Calculated properties

formula  symmetry  method  ε2 at 3 eV excluding the intraband (Drude) term  ε2 at 5 eV excluding the intraband (Drude) term
monoclinic Pd5Bi4  C2/m, monoclinic  DFT-r2SCAN  14  7.0